Simulation summary

Within r²SCAN, ZnTiN2 in I-42d, #122 (+2.25% shear strain between [001] and [100]) is found to have a lowest zone-center optical phonon frequency (negative if imaginary) of 157.8 1/cm, an ε_∞ (isotropic average) of 7.410 and a long-wavelength index of refraction (isotropic average) of 2.722.